Simulation summary

* α-cristobalite SiO2(101) slab bearing 4.9 single silanols (≡Si-OH) per square nanometer of surface, band of the rock of CH2 bonded to C and N (mixed with the rock of CH3 bonded to C; the higher in wavenumber of 2 such; one mode per cell) at the reacting site after the step O-SiMe3* + SiH2(NEt2)2 → O-SiH2(NEt2)* + SiMe3(NEt2) (earlier: SiMe3(NMe2) binds at O-H and loses NMe2 as HNMe2), computational cell 1.6 nm² in area: r2SCAN+rVV10 (remark: the product may have lower forms) share of the named motion in the band 42 %